First-principles data

At the PBEsol level, SnCO2Cl (C2/m, #12) shows an enthalpy of formation of -1.2 eV per atom.
At the LDA level, Cu2InAlS4 (copper indium aluminum sulfide) (I-4, #82) (remark: doubtful: it includes the strain energy of another functional's geometry) shows an enthalpy of formation of -0.7 eV per atom.
According to RPA@r2SCAN, CaBePH (P3m1, #156) has an enthalpy of formation of -0.9 eV per atom.
At the HSE06 level, the Mg-In compound Mg7In (P-6m2, #187) (remark: doubtful: it includes the strain energy of another functional's geometry) shows an enthalpy of formation of 0.0 eV per atom.
At the vdW-DF2 level, TaZr2Si3C6 (P3m1) (remark: doubtful: it includes the strain energy of another functional's geometry) shows an enthalpy of formation of -0.1 eV per atom.
At the r²SCAN level, the Mg-La-Ni-Ga compound MgLaNi2Ga2 (P-3m1, #164) shows an enthalpy of formation of -0.5 eV per atom.
According to r²SCAN, Ca2HgZn3O6 (calcium mercury zinc oxide) (P3m1, #156) has an enthalpy of formation of -1.8 eV per atom.
According to LDA, Hg4SSeTe2 (P3m1, #156) has an enthalpy of formation of -0.2 eV per atom.
At the r2SCAN+rVV10 level, chalcopyrite-type CuPN2 shows an enthalpy of formation of -0.3 eV per atom.
According to RPA@r2SCAN, NaGaSiO4 (I-4) has an enthalpy of formation of -2.5 eV per atom.
At the WC level, Ba3S2Se (P-3m1) (remark: doubtful: it includes the strain energy of another functional's geometry) shows an enthalpy of formation of -2.1 eV per atom.
According to PET-OMat-S (machine-learned potential), MgCdAg2Sc2Te6 (P1, #1) has an enthalpy of formation of -0.7 eV per atom.
According to AM05, Ba2CdSeO6 (Fm-3m, #225) has an enthalpy of formation of -1.8 eV per atom.
At the PBEsol level, the Ta-Ti-Mo-Co compound TaTi2MoCo2 (Fmm2, #42) shows an enthalpy of formation of -0.3 eV per atom.
According to r2SCAN+D3(BJ), NaAlP2S6 (C2, #5) has an enthalpy of formation of -0.8 eV per atom.
At the LDA level, Sc5AgS8 (scandium silver sulfide) (F-43m, #216) shows an enthalpy of formation of -1.8 eV per atom.